DFT results

| formula | case | method | remark | shortest S_ads–W_surf bond distance [angstrom] | largest Δr(S–H) upon adsorption [angstrom] | largest Δr(S–C) upon adsorption [angstrom] |
|---|---|---|---|---|---|---|
| EtSH adsorbed on bare WC(0001), ending in W | 1.14 intact molecules per nm² | r²SCAN+rVV10 | at best metastable, as a reacted form is lower in r2SCAN+rVV10 | 2.42 | 0.033 | 0.018 |